Sc(acac)2 adsorbed on Sc/Si-terminated ScSi(010) (axes c < a < b) (acac: acetylacetonate) was studied in r²SCAN+rVV10//rev-vdW-DF2 (remark: the same calculation in rev-vdW-DF2 missed its lab check; the program warned about an electronic state), where its formation energy (against Sc(s), CH4(g), H2O(g) and H2(g)) equals 2.63 eV. CH$_{3}$CHCH on Co/Si-terminated CoSi$_{2}$(110) was studied in r²SCAN+rVV10//rev-vdW-DF2 (remark: the same calculation in rev-vdW-DF2 missed its lab check), where its formation energy (against CH4(g) and H2(g)) equals 2.09 eV. atomic H adsorbed on Ir(111) precovered with 7.8 F per nm² (1.03 nm² cell) was studied in RPBE//rev-vdW-DF2 (remark: the same calculation in rev-vdW-DF2 missed its lab check on clean surfaces), where its formation energy (against H2(g)) equals -0.30 eV and its change in adsorption energy from the clean surface (positive if weaker) equals 0.08 eV. Within HISS, interstitial hydrogen near the interfaces of SiO$_{2}$ with the two polar faces of GaN (3.4 Å into the amorphous SiO2 from interface 2, the N face, (000-1), of GaN against SiO2, bonded to 1 O at charge +1, bonded to 1 Ga at charge -1, Fermi level at the VBM of GaN, against H2 molecules) (remark: one site in one model; includes a wider rearrangement of the stack; not checked against measurements) is found to have a formation energy (charge -1) of 3.76 eV. one F atom replacing one O atom in amorphous Ga-Zn oxide (Ga:Zn atomic ratio 1:5) (at an O site originally bonded to Zn at 1.88 Å, Zn at 1.90 Å, Ga at 1.98 Å, Fermi level at the conduction band minimum, against ½F2 and ½O2) was studied in DFT-r2SCAN (remark: a learned potential made the glass; not checked against measurements; one site in one model), where its formation energy (charge +1) equals -1.55 eV. Within RPBE//rev-vdW-DF2, MoCl$_{2}$/Mo(110) (remark: the same calculation in rev-vdW-DF2 missed its lab check) is found to have a formation energy (against Mo(s), HCl(g) and H2(g)) of -2.19 eV. Within DD-PBE0, F occupying the oxygen site in amorphous 1:3:2 In-Ga-Zn oxide (at an O site originally bonded to Ga at 1.79 Å, Zn at 1.94 Å, Zn at 2.10 Å, In at 2.41 Å, Fermi level at the conduction band minimum, against ½F2 and ½O2) (remark: a learned potential made the glass; not checked against measurements; one site in one model; the ion has left its site, so it's more like an interstitial near a neutral vacancy) is found to have a formation energy (charge -1) of -0.38 eV. Within DD-PBE0, Cl on O's site in amorphous In-Ga-Zn oxide (In:Ga:Zn = 1:3:6) (at an O site originally bonded to Ga at 1.82 Å, Zn at 1.87 Å, Zn at 1.94 Å, Fermi level at the conduction band minimum, against ½Cl2 and ½O2) (remark: a learned potential made the glass; not checked against measurements; one site in one model; the ion has left its site, so it's more like an interstitial near a neutral vacancy) is found to have a formation energy (charge -1) of 1.90 eV. Within optB88-vdW//rev-vdW-DF2, CHCHCHCHCHO/Ni(111) (remark: the same calculation in rev-vdW-DF2 missed its lab check) is found to have a formation energy (against CH4(g), H2O(g) and H2(g)) of 5.00 eV. an interstitially incorporated N$_{2}$ molecule in amorphous gallium-zinc oxide (Ga:Zn molar ratio of 1:2) (at a site beside a void where it rests at charge 0 as an N2 molecule, with N bonded to no metal, and N bonded to no metal, Fermi level at the conduction band minimum, against N2 gas) was studied in HISS (remark: a learned potential made the glass; not checked against measurements; without dispersion; one site in one model; includes a lasting rearrangement of the glass), where its formation energy (charge 0) equals 0.33 eV. substitutional N at the O site in low-density amorphous InGaZnO$_{4}$ (ρ = 5.53 g/cm³) (at an O site originally bonded to Ga at 1.81 Å, Ga at 1.90 Å, In at 2.14 Å, Fermi level at the conduction band minimum, against ½N2 and ½O2) was studied in DFT-HSE06 (remark: a learned potential made the glass; not checked against measurements, and a related check on crystals missed; a single hole may be bound too weakly; one site in one model), where its formation energy (charge 0) equals 4.63 eV. CH$_{3}$O adsorbed on the (131) surface of C54-phase TiSi$_{2}$ with mixed Si/Ti termination (lattice parameters a < b < c) was studied in RPBE//rev-vdW-DF2 (remark: the same calculation in rev-vdW-DF2 missed its lab check), where its formation energy (against CH4(g), H2O(g) and H2(g)) equals -0.09 eV. AlCp adsorbed on Al-terminated Al3Ta(110) was studied in r²SCAN+rVV10//rev-vdW-DF2 (remark: the same calculation in rev-vdW-DF2 missed its lab check), where its formation energy (against AlCp(g)) equals -1.66 eV and its formation energy (against Al(s), CH4(g) and H2(g)) equals 6.08 eV. Within r²SCAN+rVV10//rev-vdW-DF2, CHOH on Al/Ir-terminated IrAl(110) (remark: the same calculation in rev-vdW-DF2 missed its lab check) is found to have a formation energy (against CH4(g), H2O(g) and H2(g)) of 1.11 eV. Within optB88-vdW//rev-vdW-DF2, RuO(tmm) adsorbed on Ru(10-15) (tmm: trimethylenemethane) (remark: the same calculation in rev-vdW-DF2 missed its lab check) is found to have a formation energy (against Ru(s), CH4(g), H2O(g) and H2(g)) of 1.63 eV. an N vacancy near the interface of Si4O5N2 on Si(001) (0.6 Å into the Si from interface 1, at a site bonded to 3 Si, Fermi level at the VBM of Si, against N2 molecules) was studied in DFT-HSE06 (remark: one site in one model; the carrier is trapped on other atoms nearby; not checked against measurements), where its formation energy (charge 0) equals 2.78 eV. N on O's site in amorphous In-Ga-Zn oxide (In:Ga:Zn = 4:1:1) (at an O site originally bonded to Ga at 1.98 Å, Zn at 2.05 Å, In at 2.11 Å, In at 2.21 Å, Fermi level at the conduction band minimum, against ½N2 and ½O2) was studied in HISS (remark: a learned potential made the glass; not checked against measurements, and a related check on crystals missed; one site in one model; may include the glass's own relaxation; includes a lasting rearrangement of the glass), where its formation energy (charge +1) equals 5.61 eV. F on O's site in amorphous In-Zn oxide (In:Zn = 5:1) (mean over sites, Fermi level at the conduction band minimum, against ½F2 and ½O2) was studied in DD-PBE0 (remark: a learned potential made the glass; not checked against measurements; some sites trap no further electrons; some of its traps are shallow in r2SCAN, and may ionise in a larger cell), where its formation energy (charge -1) equals 0.45 eV. Within r²SCAN+rVV10//rev-vdW-DF2, Mo(PF$_{3}$)$_{3}$ on Si-terminated Mo$_{3}$Si(110) (remark: the same calculation in rev-vdW-DF2 missed its lab check) is found to have a formation energy (against Mo(s), HF(g), PH3(g) and H2(g)) of -8.31 eV. Within optB88-vdW//rev-vdW-DF2, cyclo[CH2CH2CH2CH2CH] adsorbed on Si-terminated hexagonal MoSi2(10-11) (remark: the same calculation in rev-vdW-DF2 missed its lab check) is found to have a formation energy (against CH4(g) and H2(g)) of 3.10 eV. Within DFT-r2SCAN, an O vacancy near the interface of amorphous SiO2 on amorphous InGaZnO4 (model 2) (0.5 Å into the amorphous SiO2 from interface 2, at a site bonded to 1 Si + 2 Zn, Fermi level at the VBM of amorphous InGaZnO4, against O2 molecules) (remark: one site in one model; not checked against measurements) is found to have a formation energy (charge +1) of 3.63 eV. Within optB88-vdW//rev-vdW-DF2, CH$_{3}$CO on Ni/Si-terminated NiSi(111) (remark: the same calculation in rev-vdW-DF2 missed its lab check) is found to have a formation energy (against CH4(g), H2O(g) and H2(g)) of 0.93 eV. Within RPBE//rev-vdW-DF2, SiHF adsorbed on Rh(111) (remark: the same calculation in rev-vdW-DF2 missed its lab check) is found to have a formation energy (against HF(g), SiH4(g) and H2(g)) of -2.12 eV. cyclo[CCHCHCHCHCH] adsorbed on Ru/Si-terminated CsCl-type RuSi(110) was studied in rev-vdW-DF2 (remark: this method missed its lab check), where its formation energy (against CH4(g) and H2(g)) equals 6.20 eV.